formula, system, theory, remark, result
"hydroxylated monoclinic HfO2(-111), with 2.3 terminal OH and 2.3 bridging OH per nm²", "band of the Hf-O stretch of OH bonded to Hf (mixed with the torsion of OH bonded to Hf; one mode per cell) at the reacting site before the step O-H* + AlEt3 → O-AlEt2* + C2H6, 1.3 nm² cell", DFT (PBEsol), -, mean length of the stretching bonds 2.049 Å
α-cristobalite SiO2(101) with 4.9 single silanols per nm², "band of the symmetric C-H stretch of CH3 bonded to N (5 modes per cell) at the reacting site after the step Zr-O-H* + Hf(NMe2)4 → Zr-O-Hf(NMe2)3* + HNMe2 (earlier: ZrCl4 binds at O-H and loses Cl as HCl, then H2O replaces the grafted group's Cl with OH, releasing HCl (three times)), 1.6 nm² cell", rev-vdW-DF2, the product may have lower forms, mean length of the stretching bonds 1.110 Å
"InGaZnO4 (amorphous, surface OH: 6.9 nm⁻²)", "band of the In-O stretch of OH bonded to Al and In (mixed with the bend of OH bonded to Al and In; the higher in wavenumber of 2 such; one mode per cell) at the reacting site before the step O-H* + O-AlMe2* → (O)2AlMe* + CH4 (earlier: AlMe3 monomer binds at O-H and loses Me as CH4), 1.2 nm² cell", r2SCAN+rVV10, "one small patch, and a learned potential made the glass", mean length of the stretching bonds 2.182 Å
OH–Si(111) with one OH on every atop site, "band of the Hf-O stretch of O bonded to Hf and Si (mixed with the motion of the slab's own bonds; one mode per cell) at the reacting site after the step O-H* + HfCl4 → O-HfCl3* + HCl, 1.2 nm² cell", r2SCAN+rVV10, an idealized termination; the product may have lower forms, mean length of the stretching bonds 1.957 Å; Cartesian force constant between the bond's two atoms (along the bond) 15.2 eV/Å²; share of the named motion in the band 38 %
(0001) surface of β-Si3N4 bearing 6.0 NH2 and 6.0 NH per square nanometer, "band of the Si-N stretch of NH2 bonded to Si (3 modes per cell) at the reacting site before the step N-H* + HfCp(NMe2)3 → N-Hf(C5H5)(NMe2)2* + HNMe2, 1.5 nm² cell", DFT (PBEsol), -, mean length of the stretching bonds 1.732 Å
clean (0001) surface of ruthenium, "band of the antisymmetric Si-C stretch of CH3 bonded to Ru and Si (one mode per cell) at the reacting site before the step SiMe3* → SiMe2* + Me* (earlier: SiMe3(NMe2) dissociates at its bond to NMe2), 1.0 nm² cell", DFT (PBEsol), -, mean length of the stretching bonds 1.933 Å